[r²SCAN+rVV10] RbSrInBr6 (P-31c): bromine 4p band centre (filled states only, valence band top at zero) = -0.89 eV
[r²SCAN+rVV10] Rb4Sc3UTe8 (R-3m): uranium 5f band centre (filled states only, valence band top at zero) = -0.22 eV, 5s-projected electron count per Te site in the occupied bands = 1.8, tellurium 5s band centre (filled states only, valence band top at zero) = -11.32 eV, 5p-projected electron count per Te site in the occupied bands = 4.8, tellurium 5p band centre (filled states only, valence band top at zero) = -2.96 eV
[DFT (r2SCAN)] InCr5Se8 (C2/m): selenium 4p band centre (filled states only, valence band top at zero) = -3.09 eV
[r²SCAN+rVV10] BaUBr6 (Cc): bromine 4p band centre (filled states only, valence band top at zero) = -2.49 eV